{"compound": "Ge2LaLiMg2", "space_group": "P-3m1, #164", "method": "r²SCAN", "absorption of a small sphere in water (400 to 700 nm) [μm²/μm³]": 11, "absorption of a small sphere in water (700 to 1350 nm) [μm²/μm³]": 3.5}
{"compound": "La4Pd3Rh", "space_group": "Pmm2, #25", "method": "r²SCAN", "absorption of a small sphere in water (400 to 700 nm) [μm²/μm³]": 16, "absorption of a small sphere in water (700 to 1350 nm) [μm²/μm³]": 6.7}
{"compound": "AuIn2La3MgPt2", "space_group": "Amm2, #38", "method": "r²SCAN", "absorption of a small sphere in water (400 to 700 nm) [μm²/μm³]": 19, "absorption of a small sphere in water (700 to 1350 nm) [μm²/μm³]": 5.1}
{"compound": "Ga4In3Mg", "space_group": "C2/m, #12", "method": "r²SCAN", "absorption of a small sphere in water (400 to 700 nm) [μm²/μm³]": 4.7, "absorption of a small sphere in water (700 to 1350 nm) [μm²/μm³]": 1.4}